DFT results

Q: What does DFT (LDA) give for an antiparallel bilayer of WGe2N4 in AbBcBbA CbBaBbC stacking (sites labeled bottom to top, uppercase for anions and lowercase for cations) (remark: not checked against measurements)?
A: The energy of this stacking minus that of AbBcBbA BaAcAaB stacking is 48.00 meV per unit cell, the interlayer distance between facing atomic planes is 3.023 Å, the rigid-layer shear mode frequency is 7.0 cm-1 and the rigid-layer breathing mode frequency is 18.4 cm-1.

Q: What does optB86b-vdW give for a bilayer of MoSiGeN4 (N-Si-N-Mo-N-Ge-N from the bottom) on MoSiGeN4 (N-Ge-N-Mo-N-Si-N from the bottom) midway between AbBcBbA BaAcAaB and AbBcBbA CbBaBbC stacking (sites labeled bottom to top, uppercase for anions and lowercase for cations) (remark: not checked against measurements)?
A: The energy of this stacking minus that of AbBcBbA BaAcAaB stacking is 39.16 meV per unit cell and the interlayer distance between facing atomic planes is 3.080 Å.